According to HSE06, Ca on Al's site next to Sc on Al's site in wurtzite AlN (space group P63mc) (charge +1, spin 1, about Cs symmetry, nucleus: Ca with 5 N at 2.18 to 2.75 Å, part of the defect, 2.22 Å from the atom with the most spin) (remark: the isotropic part lacks core polarization) has a principal ⁴³Ca hyperfine value (smallest in size) of -17.9 MHz, a principal ⁴³Ca hyperfine value (middle in size) of -24.4 MHz and a principal ⁴³Ca hyperfine value (largest in size) of -32.0 MHz. At the r2SCAN+rVV10//rev-vdW-DF2 level, the reaction Ir(EtCp)(chd)* → Ir(chd)* + (EtCp)* on Ir(111) precovered with 5.6 CO per nm² (1.61 nm² cell, chd: 1,3-cyclohexadiene) (remark: the same calculation in rev-vdW-DF2 missed its lab check on clean surfaces' barriers; any barrier to entering the layer is left out; DFT didn't follow the whole path; the saddle is mainly another motion than the bond's breaking) shows an energy of the transition state relative to the gas-phase reactant of -1.22 eV. According to r2SCAN with semicore states, an In atom (bonded to 6 O at 2.09 to 2.52 Å) in amorphous In-Ga-Zn oxide (In:Ga:Zn = 5:1:6) (defect-free, quenched sample 6) (remark: such values missed their lab check, which had only other elements; a learned potential made the glass) has a quadrupole coupling C_Q of ¹¹⁵In of 260 MHz. According to GGA-PBEsol, an isolated Au adatom on Ti(0001) under 3% biaxial compressive strain (remark: not checked against measurements; the program warned about an electronic state; the clean slab's structure differs between functionals) has a hopping diffusion barrier in the easiest direction of 0.092 eV. According to r2SCAN+rVV10, AlN in the flat-layer P6_3/mmc-type hexagonal structure (planarity imposed), with Ca on 8.33% and Hf on 8.33% of cation sites (in-plane lattice fixed to that of wurtzite (0001) at -1% biaxial strain, one Al40Ca4Hf4N48 special quasirandom structure) has a volume per cation site of 20.06 Å³, a c/a ratio of 1.453 and a mean in-plane stress (positive if tensile) of -33.9 GPa. At the ωB97X-D3(BJ) level, gaseous Sc(OH)(OEt)2⁺ (doublet, cation of: diethoxo(hydroxo)scandium) shows a zero-point energy of 4.108 eV. According to HSE06, C on Si's site next to interstitial F in diamond cubic Si (space group Fd-3m) (net spin 0 μB at charge +1 and 1 μB at charge 0) (remark: one charge is never the lowest (negative U)) has a transition level above valence band (+1/0) of 1.01 eV and a transition level below conduction band (+1/0) of 0.13 eV. At the RPBE-D3//r2SCAN+rVV10 level, SiMe4 adsorbed on hydroxylated bixbyite In2O3(111), with 3.4 bridging OH per nm² (coverage 0.56 per nm², reacted: split into SiC3H9 (on O) and CH3O (with O from the surface, unbound), 1 Si-C bond opened) (remark: not checked against measurements; electrons probably enter the slab's conduction band, so it's sensitive to the cell and method; other products may be lower) shows a reactive adsorption energy from the gas (negative if exothermic) of -0.63 eV. At the r2SCAN+rVV10 level, S adsorbed on clean Nb(110), coverage 6.5 nm⁻² (surface area of 0.92 nm² per cell) (remark: from a provisional projection) shows a mean ICOHP of the intact back bonds to Nb before the modification (surface Nb bonded to 2 S of the added atoms) of -2.13 eV and a mean ICOHP of the intact back bonds to Nb after the modification (surface Nb bonded to 2 S of the added atoms) of -1.80 eV. According to r²SCAN, migration of the iodine interstitial in Al (space group #225) (stable configuration: substitutional I on the Al sublattice plus the ejected Al atom) (remark: not checked against measurements; the small cell strains the interstitial, raising its energy; the small cell strains the saddle, raising its energy; a lower path may have been missed; reaching this path from the most stable site may cost more) has a migration barrier for diffusion in three dimensions (without zero-point energy) of 0.96 eV and a migration barrier for diffusion in three dimensions (with zero-point energy) of 0.95 eV. At the r2SCAN+rVV10 level, one N2 molecule in amorphous-phase Na2Si2O5 (most favorable site in one cell, center to nearest glass atom 2.31 Å before insertion, shortest contact after insertion 2.61 Å for N–Na, no thermal motion) (remark: a learned potential made the glass; bonds of the glass change) shows a harmonic wavenumber of the guest with the glass held still (highest mode) of 2470 cm-1, a harmonic wavenumber of the guest with the glass held still (2nd highest mode) of 230 cm-1, a harmonic wavenumber of the guest with the glass held still (3rd highest mode) of 180 cm-1, a harmonic wavenumber of the guest with the glass held still (4th highest mode) of 150 cm-1, a harmonic wavenumber of the guest with the glass held still (5th highest mode) of 90 cm-1 and a harmonic wavenumber of the guest with the glass held still (6th highest mode) of 60 cm-1. According to ωB97M-V/SMD//B3LYP-D4, the ScCl2(H2O)-NHSc(OH)2(H2O) + H2O2(aq) Sc-N bond-cleavage step without O-O scission, on a cluster model of ScN (extra explicit waters: 3, etchant: 1 M, path: new group binds to the metal first) (remark: this method missed its lab check; the change with temperature is unreliable; rough, as its top isn't a saddle; the metal has fewer neighbors than in many solids, so may react far more easily than its film; the metal may hold too few waters; ωB97M-V's barriers on metals are below measured ones; forms with a further bridge, which can be much lower, were left out) has a Gibbs energy barrier at 80 °C (largest rise from the reactants or any minimum reached first) of 60.3 kJ/mol and a log10 of the Eyring rate per bond in s⁻¹ (80 °C, 1 mol/L of etchant) of 4.0. At the RPBE//rev-vdW-DF2 level, the reaction AlH2(N(CH3)3)* → AlH2* + N(CH3)3* on Al/Cu-terminated θ-CuAl2(101) (remark: this method puts whole depositions too far uphill) shows a reaction energy (each species adsorbed separately) of 0.30 eV. According to PBEsol ΔSCF on r2SCAN+rVV10 geometries, a C atom (in C4H10N; bonded to 2 H, N and C; one of 2 alike) of the adsorbed product of the step SiH2(NEt2)2 → SiH2(NEt2)* + NEt2* on bare monoclinic HfO2(-111) (coverage 0.76 per nm²) (remark: not checked against measurements; the product may have lower forms) has a core-level C 1s binding-energy shift (relative to C bonded to 2 H, N and C in gaseous SiH2(NEt2)2) of -1.29 eV. According to r2SCAN+rVV10, an F atom (bonded to Nb; F-Nb 1.89 Å; one of 4 alike) of intact adsorbed NbF5 on clean Cu(111) (1.14 nm⁻² coverage) has a height above the adsorbate-free surface's top heavy atom of 2.6 Å. According to r²SCAN, an O atom (bonded to 1 In, 1 Ga and 1 Zn; 1.76 Å from the defect) at interstitial H (charge +1; as a hydroxyl; nearest metals Ga at 2.3 Å, In at 2.5 Å, Zn at 2.5 Å, In at 2.8 Å and In at 3.4 Å) in InGaZnO4 with an amorphous structure (remark: not checked against measurements; a learned potential made the glass; includes a lasting rearrangement of the glass; without the cell's charged background, about 0.2 eV higher per unit of positive charge; with the core hole its sign may differ) has an initial-state O 1s binding-energy shift (relative to its element's mean in the defect-free film) of -0.17 eV and an initial-state O 1s binding-energy shift (relative to the same atom without the defect) of -0.02 eV.